Calculated properties

Crystal  Symmetry  Theory  Real part of the relative permittivity at 633 nm  Imaginary relative permittivity (2nk) at 633 nm
tetragonal Ga4Mg8Sr  I4/mmm, #139  r²SCAN  -20  22
orthorhombic RhMg2Sc  Cmcm, #63  r²SCAN  -3.9  13